According to PBEsol + non-self-consistent spin-orbit coupling, an unsupported 1.13-nm-thick nanosheet with (111) faces, made of cubic Pt [Fm-3m, #225] (5 atomic layers, with 7.5 N atoms/nm² adsorbed in an ordered layer on the top face, 300 K, current along [1-21]) (remark: not checked against measurements) has a ballistic-limit G/W (chemical potential shift Δμ = -0.2 eV) of 17.1 G₀/nm, a ballistic-limit G/W (chemical potential shift Δμ = -0.1 eV) of 17.2 G₀/nm, a ballistic-limit G/W (chemical potential shift Δμ = +0.1 eV) of 14.7 G₀/nm and a ballistic-limit G/W (chemical potential shift Δμ = +0.2 eV) of 13.4 G₀/nm.

At the HSE06 level, Ni_Mo+V_S defect complex in free-standing 2H-MoS2 single layer (remark: such sites, shapes and spins missed their lab check) shows a total magnetic moment (spin only) in charge state +1 of 1 μ_B, a shortest Ni–S bond length, charge state +1 of 2.21 angstrom, a net Bader charge of Ni in the +1 charge state of 0.50 e, a total magnetic moment (spin only) in charge state 0 of 0.0 μ_B, a shortest Ni–S bond length, charge state 0 of 2.20 angstrom and a net Bader charge of Ni in the 0 charge state of 0.52 e.

According to r2SCAN ΔSCF on r2SCAN+rVV10 geometries, a Sc atom (in C10H10O3Sc; bonded to 6 C, and to 2 O of the surface) of the adsorbed product of the step O-Sc(C5H5)2* + O3 → O-Sc(C5H5)(C5H5O3)* (earlier: ScCp3 binds at O-H and loses Cp as CpH) on α-cristobalite SiO2(101) with 4.9 single silanols per nm² (coverage 0.61 per nm²) (remark: its lab check passed, but had no case like this; its calibration, in a metal, may not carry over; the product may have lower forms; less sure for a transition metal in a compound) has a Sc 2p3/2 binding energy (referenced to the vacuum level of the adsorbate-free surface, calibrated to one measured line) of 405.81 eV.

At the r2SCAN+rVV10//rev-vdW-DF2 level, the reaction Cu(P(CH3)3)(acac)* → Cu(acac)* + P(CH3)3* on Al-terminated θ-CuAl2(001) precovered with 5.5 CH3 per nm² (1.83 nm² cell, acac: acetylacetonate) (remark: the same calculation in rev-vdW-DF2 missed its lab check on clean surfaces' barriers; the saddle has no imaginary mode on a rigid slab; the surface itself rearranges; the layer rearranges into a higher form than its reference, and a lower one may exist; the clean surface was searched harder than the layer; the clean surface's value is doubtful; further bonds break past the saddle) shows a transition-state destabilization relative to the clean surface, both energies referenced to the gas (positive = less stable) of 1.22 eV.

At the LAK on r2SCAN geometries level, a Zn atom (bonded to 4 O; 3.65 Å from the defect) at an O vacancy with one H 2.4 Å away (charge -1; as H on metal; the missing O was bonded to 1 In, 1 Ga and 2 Zn; the metals nearest to the vacant site are Zn at 1.5 Å, Zn at 1.6 Å, In at 2.0 Å, Ga at 3.0 Å and Ga at 3.6 Å) in a-InGaZnO (In:Ga:Zn = 1:1:2) (remark: such values missed their lab check; a learned potential made the glass; it may ionize in a larger cell; metals trap two of the electrons, and in HSE06 such forms are almost never as stable as charge +1; includes a lasting rearrangement of the glass) shows a ⁶⁷Zn quadrupolar coupling constant C_Q of 24.8 MHz.

At the HSE06 level, a Si substitutional on Sb in tetragonal ordered AlSb0.5As0.5 [P-4m2, #115] (an ordered alloy, with the pure elements as reservoirs) (remark: not checked against measurements) shows a defect formation enthalpy with the Fermi energy at midgap of 1.05 eV, a stable charge state q at midgap EF of -1 e, a charge-state 0 formation energy (EF at the VB maximum) of 1.49 eV and a charge-state -1 formation energy (EF at the VB maximum) of 1.73 eV.

At the HSE06 level, interstitial C near the interface of SiO2 on 4H-SiC(1-100) (1.0 Å into the amorphous SiO2 from interface 2, bonded to 1 C + 3 Si at charge +2, bonded to 1 C + 2 Si at charge -2, Fermi level at the VBM of 4H-SiC, against graphite) (remark: one site in one model; not converged with the cell's size; its depth differs with its charge; not checked against measurements) shows a formation energy (q = -2) of 8.89 eV.

According to HSE06, an interstitial atom of Fe sitting inside the free-standing InSe monolayer (remark: its charges may be different centres; such values missed their lab check) has a double donor level (2+/+) above Ev of -0.03 eV, a double donor level (2+/+) below Ec of 2.30 eV and an absolute (+2/+1) transition level (vacuum level = 0) of -6.46 eV.

According to r2SCAN, Mg on Cu's site next to a vacancy of Cu in Cu2O [Pn-3m] (charge 0) (remark: such values missed their lab check) has a ΔEB(O 1s) relative to the perfect crystal (initial state, mean of 4 atoms 2.0 Å from the defect centre) of -0.46 eV.

According to r2SCAN, an O atom (bonded to 2 In and 2 Ga at 2.00 to 2.28 Å) in a-InGaO (In:Ga = 1:2) (defect-free, quenched sample 4) (remark: such values missed their lab check; a learned potential made the glass) has a C_Q (e²qQ/h) of ¹⁷O of 2.76 MHz and an EFG tensor asymmetry of 0.85.

According to DD-PBE0, the fluorine-on-oxygen substitutional defect in amorphous indium-gallium-zinc oxide (In:Ga:Zn molar ratio of 1:3:2) (at an O site originally bonded to Ga at 1.82 Å, Ga at 1.88 Å, Zn at 1.94 Å) (remark: a learned potential made the glass; not checked against measurements; one site in one model) has a Fermi level, counted upwards from the conduction band minimum, at which the ion takes two electrons and parts into a neutral O vacancy and a distant ion (charge +1) of -0.33 eV.

According to r2SCAN, Ni interstitial at the As-core Lomer dislocation in cubic GaAs [F-43m, #216] (Burgers vector 1/2⟨110⟩, line along ⟨110⟩, glide plane (001), core structure: 5/7 ring, one defect per 16.0 Å of line) (remark: the crystal between the cell's cores is strongly sheared) has a distance between nickel and its closest atom in the bulk, charge 0 of 2.39 angstrom, a Löwdin charge of Ni in the bulk, charge state 0 of 0.48 e and a bulk defect relaxation volume (q = 0) of 7.4 Å³.

At the r2SCAN+rVV10 level, layered hexagonal (held flat) GaN with Ca on 12.5% of the cation sites and Ge on 12.5% of the cation sites (stress-free, one quasi-random Ga36Ca6Ge6N48 cell) shows an ECN(N) of 3.6 and an average first-shell bond length of N of 1.975 angstrom.

At the PBEsol level, C diffusion along the coherent interface of Ir(111) with Ru(0001) (matched at 1:1 surface cells, rotated by 0°, Ru strained by 0.5% and 0.5%) (remark: the same calculation in r2SCAN missed its lab check; an idealized interface) shows an activation energy for migration of interstitial C along [-101] of 1.44 eV and an activation energy for migration of interstitial C along [1-21] of 1.44 eV.

At the PBEsol on HSE06 geometries level, the C–H complex (C_Ge–H_i) in Ge-I (at the measured lattice, charge 0, spin 1/2, about C3v symmetry, nucleus: Ge with 1 H at 2.17 Å and 3 Ge at 2.41 to 2.42 Å, with the most spin) (remark: the isotropic part lacks core polarization) shows an isotropic ⁷³Ge hyperfine constant of -42.9 MHz and a ⁷³Ge dipolar hyperfine constant T (A∥ = a_iso + 2T) of -20.4 MHz.

According to HSE06 on r2SCAN geometries, an In atom (with a share of the trapped electrons; neighbours O at 2.06, 2.18 and 2.19 Å; nearest metal In at 2.74 Å; 4.54 Å from the defect) at interstitial H (charge -1; as a hydroxyl; nearest metals Zn at 2.4 Å, Zn at 2.5 Å, Ga at 2.5 Å, In at 2.8 Å and Ga at 3.0 Å) in a-InGaZnO (In:Ga:Zn = 2:1:3) (remark: such values missed their lab check, which had only other elements; a learned potential made the glass; metals trap two of the electrons, and in HSE06 such forms are almost never as stable as charge +1; includes a lasting rearrangement of the glass) has a C_Q (e²qQ/h) of ¹¹⁵In of -353 MHz and an EFG tensor asymmetry of 0.87.

At the harmonic transition-state theory on optB88-vdW//rev-vdW-DF2 level, the reaction SiH3CH3* → CH3* + SiH3* on Si-terminated tetragonal MoSi2(112) precovered with 6.5 CH3 per nm² (1.24 nm² cell) (remark: the same calculation in rev-vdW-DF2 missed its lab check on clean surfaces' barriers; the layer has a lower arrangement that the search missed; the barrier may be far too high, as the path may not begin at the reactant's lowest pose; the surface itself rearranges; counts from the reactant's rearranged layer; the top may be too high, as its layer is in a higher form than the reactant's; may include a further rebuilding of the surface) shows a log10 of the reactive sticking probability at 300 °C, assuming no blocking by the layer of -28.4.

According to LAK on r2SCAN geometries, bromine-doped cubic-phase ZnS (F-43m) (Br on 3.12% of S sites, 8.0×10²⁰ Br atoms per cm³) (periodic array of neutral dopants, at the undoped r2SCAN lattice, no spin-orbit coupling) (remark: not checked against measurements) has a no. of mobile electrons per dopant atom of 1.

At the transition-state theory on RPBE with r2SCAN+rVV10's prefactor level, an individual Mg adatom at the Au(111) B-step with triangular microfacets (remark: the same calculation in r2SCAN+rVV10 missed its lab check on barriers) shows a Γ_hop per path on the terrace at 25 °C of 4.2e+10 s⁻¹ and a Γ_hop per path on the terrace at 100 °C of 9.1e+10 s⁻¹.

At the r2SCAN on HSE06 geometries level, Zr on La's site next to interstitial O in hexagonal La2O3 [P-3m1] (charge +2, spin 1/2, about C1 symmetry, nucleus: O with 1 Zr at 2.10 Å, 1 O at 2.41 Å and 3 La at 2.52 to 2.57 Å, 2.41 Å from the atom with the most spin) shows a ¹⁷O quadrupolar coupling constant CQ of -1.57 MHz and a site spin magnetisation (Voronoi-cell integration) of 0.146 electrons.

At the optB86b-vdW on r2SCAN geometries level, Rh migration by the vacancy mechanism in TaN [P-62m] (on Ta's site, paired with a vacancy of Ta) (remark: not checked against measurements; may not be converged with the cell's size) shows a vacancy–solute binding energy, positive for attraction of -0.06 eV.

According to r2SCAN ΔSCF on r2SCAN+rVV10 geometries, an I atom (bonded to Si) of intact adsorbed SiH2I2 on NH2/H-terminated Si(100)-(2×1) (one of each per dimer, all NH2 on the same side of the dimer row) (coverage 0.85 per nm²) (remark: its lab check passed, but had no case like this; at best metastable, as a reacted form is lower) has an I 3d5/2 binding energy (referenced to the vacuum level of the adsorbate-free surface, calibrated to one measured line) of 624.21 eV.

At the rev-vdW-DF2 level, Ta_2 on hydroxylated m-HfO2(-111) (2.3 terminal and 2.3 bridging OH groups per nm²) (lowest form found, including any reaction with the surface) (remark: the same calculation in r2SCAN+rVV10 missed its lab check; may include a change of the surface itself; it reacts with the surface, and a lower structure may well be missing) shows an island binding energy per atom with respect to well-separated adatoms (> 0 if bound) of 1.17 eV.

According to r2SCAN, an O atom (bonded to 1 In, 1 Ga and 2 Zn; 3.67 Å from the defect) at an O vacancy holding one H (charge +1; as H on metal; the missing O was bonded to 1 Ga and 2 Zn; nearest metals Ga at 1.8 Å, Zn at 2.1 Å, Zn at 2.8 Å, Zn at 3.2 Å and Zn at 3.3 Å) in a-InGaZnO (In:Ga:Zn = 1:1:4) (remark: such values missed their lab check; a learned potential made the glass) has a C_Q (e²qQ/h) of ¹⁷O of 2.90 MHz and an EFG tensor asymmetry of 0.34.

At the r2SCAN+rVV10 level, one strontium atom on free-standing monolayer 1H-WS2 with a vacancy of one tungsten and all its six sulfur neighbours (remark: not checked against measurements; the empty opening is metastable; leaving the opening costs more) shows a cross-layer diffusion barrier starting at the landing site of 0.97 eV.

At the RPBE//r2SCAN+rVV10 level, the reaction Y* + In(CH3)3(g) → [1 In in Y's place]* + Y(CH3)3(g) at a top Y atom (originally bonded to 5 O) on clean (111) surface of bixbyite Y2O3 (1.94 nm² cell) (remark: not checked against measurements) shows a calculated reaction energy of the conversion reaction of 4.95 eV.

At the r2SCAN+rVV10 level, a metal-ferroelectric-metal stack of (001)-oriented P4mm BaTiO3 and Fe(001) electrodes at zero bias (16 cation planes thick, ending in TiO2 below and BaO above, bcc Fe strained to fit the film, abrupt single-domain model, polarized away from the top interface, reached by spontaneous reversal from the opposite polarity, planes counted from the interface that the polarization points away from) (remark: not checked against measurements) shows a DOS at the Fermi level in cation layer 13 of 0.0013 per eV per cation, a DOS at the Fermi level in cation layer 14 of 0.068 per eV per cation, a DOS at the Fermi level in cation layer 15 of 0.0028 per eV per cation and a DOS at the Fermi level in cation layer 16 of 0.19 per eV per cation.

At the PBEsol on HSE06 geometries level, the C–Hf complex (C_O–Hf_Al) in α-Al2O3 (charge 0, spin 1/2, about C1 symmetry, nucleus: Al with 5 O at 1.83 to 2.09 Å and 1 C at 1.94 Å, 1.94 Å from the atom with the most spin) shows a ²⁷Al quadrupolar coupling constant of -11.7 MHz and a site spin magnetisation (Voronoi-cell integration) of 0.011 electrons.

At the r2SCAN with HSE06 band edges level, a Ta substitutional on Al in cubic ordered In0.25Al0.75P [P-43m, #215] (an ordered alloy) shows an E_ZPL (hole capture, initial charge 0) of 1.37 eV, a relaxation energy for hole capture in charge state 0 of 0.14 eV and a free-to-bound emission linewidth at 300 K (hole capture in charge state 0) of 0.20 eV.

According to PBE0-D3(BJ)/SMD//B3LYP-D4, the OH⁻-induced splitting of the Si–N bond of the water-solvated silicon nitride cluster SiF3-N(SiH3)2 (2 further explicit waters, etchant at 1 mol/L, associative path) (remark: this method missed its lab check; ωB97M-V's Si-N barriers are far below those from measured etch rates) has a largest free energy barrier at 25 °C measured from the reactants or any preceding minimum of 70.9 kJ/mol and a log₁₀(k_TST/s⁻¹) per bond (25 °C, [etchant] = 1 M) of 0.4.

At the r2SCAN-D4/SMD//B3LYP-D4 level, the aqueous cleavage of the Si-N bond of Si(NH2)2-NH in the ring Si(NH2)2NH(SiH2NH)3 (a cluster model of silicon nitride) by water (3 further explicit waters, in pure water, associative path) (remark: this method missed its lab check; in ωB97M-V/SMD it lies below a neighboring minimum, so is no barrier from that side) shows a G(TS3, H transfer) − G(isolated reactants) at 25 °C of 23.8 kJ/mol.

According to rev-vdW-DF2, Cl adatom on P-precovered (10.2 per nm²), Si-terminated IrSi(011) (axes b < a < c) (1.57 nm² cell) (remark: the surface itself rearranges; the layer rearranges into a higher form than its reference, and a lower one may exist; an adsorbed state may be short-lived) has a net QTAIM charge on the adsorbate of -0.50 e, a ΔWF on adsorption of 0.16 eV and a highest harmonic wavenumber of the adsorbate of 285 1/cm.